First-principles data

Q: What does r²SCAN-L give for SbTe (I4/mmm, tetragonal)?
A: The density of states within about 0.2 eV of the Fermi level is 0.370 states/eV per atom and the mean Fermi velocity is 11.59 10⁵ m/s.

Task: estimate the HSE06 result for Mo4Pt3Cu (Cmm2).
Answer: density of states within about 0.2 eV of the Fermi level 0.453 states/eV per atom

Q: What does PBEsol give for Nb2PdSi2 (Immm) (-1.5% uniaxial strain along [100])?
A: The density of states within about 0.2 eV of the Fermi level is 0.338 states/eV per atom, the energy relative to the unstrained cell is 2.449 meV/atom and the uniaxial stress, positive in tension is -3.470 GPa.

Q: What does r²SCAN give for TaAu5 (Cmmm, orthorhombic)?
A: The density of states within about 0.2 eV of the Fermi level is 0.659 states/eV per atom.